First-principles data

compound; functional; remark; activation barrier with respect to the separately adsorbed reactants [eV]
CH2C(O)CHC(CH2)O* + O* → CH2C(O)CHC(CH)O* + OH* step on the (111) surface of Rh; r²SCAN+rVV10//rev-vdW-DF2; "the same calculation in rev-vdW-DF2 missed its lab check; the slab's lower magnetic state isn't used"; 1.82
CH3C(O)O* + O* → CH2C(O)O* + OH* step on the (10-15) surface of Ru; RPBE//rev-vdW-DF2; the barrier may be too low, as DFT didn't follow the whole path; 2.26